Calculated properties

Within r2SCAN+rVV10, CF on the bare p(2×2)-reconstructed Ge(100) surface with buckled dimers (molecular adsorption, coverage 0.78 nm⁻²) (remark: at best metastable, as a reacted form is lower in r2SCAN+rVV10) is found to have a deformation energy of the surface of 1.36 eV, a deformation energy of the adsorbate of 0.12 eV, an interaction energy of the deformed adsorbate and surface of -4.13 eV, a nonlocal dispersion term of the adsorption energy of -0.15 eV, a zero-point energy change on adsorption of 0.08 eV and a highest harmonic wavenumber of the adsorbate of 1024 cm-1. A surface Hf atom (bonded to 6 O, and to N of the adsorbate; 1.8 Å below the adsorbate-free surface's top heavy atom; one of 2 alike) beside the adsorbed product of the step O-H* + Mo(NtBu)2(NMe2)2 → O-Mo(NtBu)2(NMe2)* + HNMe2 on hydroxylated m-HfO₂(1̄11) with terminal and bridging OH coverages of 2.3 and 2.3 nm⁻² (θ = 0.76 nm⁻²) was studied in HSE06 ΔSCF on r2SCAN+rVV10 geometries (remark: its lab check passed, but had no case like this; its calibration, in a metal, may not carry over; the product may have lower forms; less sure for a transition metal in a compound), where its core-level Hf 4f7/2 binding energy (from the vacuum level of the adsorbate-free surface, calibrated to one measured line) equals 21.35 eV. interstitial H in amorphous In-Ga-Zn oxide (In:Ga:Zn = 5:1:6) (mean over sites) was studied in HSE06 hybrid DFT (remark: a learned potential made the glass; not checked against measurements), where its lowest single-hop barrier (charge +1, the proton moves to another O) equals 0.62 eV. A Zn atom (bonded to 3 O; to 4 O without the defect; 2.55 Å from the defect) at an O vacancy holding two H (charge +2; as one H on metal and a hydroxyl; the missing O was bonded to 2 Ga and 1 Zn; nearest metals Ga at 1.8 Å, Ga at 1.9 Å, Zn at 2.5 Å, Zn at 3.9 Å and Ga at 3.9 Å) in amorphous InGaZnO4 was studied in LAK on r2SCAN geometries (remark: such values missed their lab check; a learned potential made the glass), where its quadrupole coupling C_Q of ⁶⁷Zn equals -50.9 MHz. Within r2SCAN-D4//ωB97X-D3(BJ), the electron-induced loss of a singly charged chlorine cation from gas-phase SiHCl₂Br leaving neutral SiHClBr and 2 free electrons (remark: not checked against measurements) is found to have a thermochemical threshold energy at 0 K of 17.57 eV. The etch step (*O)3HfF + HCl(g) → (*O)2HfClF···*OH (HCl adding across the Hf-O back bond; Hf in place of the reacting Si atom) on α-cristobalite SiO2(101) with 4.9 single silanols per nm² (1.63 nm² cell) was studied in r2SCAN+rVV10, where its change in the cell's outward dipole (with the products adsorbed, from the surface before the step) equals -0.29 e Å. A C atom (bonded to H and 2 C, and to Al of the surface) of intact adsorbed MgCp2 on bare AlN (101̄0) substrate (θ = 1.08 nm⁻²) was studied in HSE06 ΔSCF on r2SCAN+rVV10 geometries (remark: not checked against measurements; partly dissociated, with a bond stretched by over 18%), where its core-level C 1s binding-energy shift (relative to C bonded to H, 2 C and Mg in gaseous MgCp2) equals -0.34 eV. Within a collision-limit estimate on ωB97M(2)//PBE0-D3(BJ), the gas-phase reaction W(CO)5(thf) → W(CO)4(thf) + CO (thf: tetrahydrofuran) (remark: not checked against measurements) is found to have a log10 of an upper bound on the high-pressure rate constant in s⁻¹ (200 °C) of 0.3, a log10 of an upper bound on the high-pressure rate constant in s⁻¹ (300 °C) of 3.3 and a log10 of an upper bound on the high-pressure rate constant in s⁻¹ (400 °C) of 5.5.